Simulation summary

In2AgNb (#123), neutral native Nb interstitial, 32-atom cell, from the pure elements by optB88-vdW (remark: doubtful: it includes the strain energy of another functional's geometry) → formation energy E_f 5.19 eV
CdHgSTe (P3m1), neutral Cd-on-Te antisite (site 3 of 3), 36-atom cell, from the pure elements by SevenNet-0 (machine-learned potential) → formation energy E_f 1.19 eV
Ga2ZnO4 (#74), neutral Ga antisite on the Zn site, 28-atom cell, from the pure elements by PET-OMat-S (machine-learned potential) → formation energy E_f 0.16 eV
CuInSn (F-43m) by PET-OMAD-S (machine-learned potential) → frequency of the lowest Γ-point optical mode (negative values denote imaginary frequencies) 121.8 cm⁻¹
In2AuPd(1 1 0) surface (#225), 9.4 Å film by rev-vdW-DF2 → WF 4.60 eV
Nb2TiZrGe2 (#42) by DFT (LDA) → DOS near EF (about ±0.4 eV) 0.575 states/eV per atom
InLaF6 (#225), O substitutional on F, 1 in 24 by WC → total magnetic moment per cell 1 μB, largest local spin magnetic moment μ_spin 0.910 μB
GaCuHfSc (#216) by DFT-PBEsol (remark: without LO-TO splitting) → highest Γ-point phonon frequency 236 cm⁻¹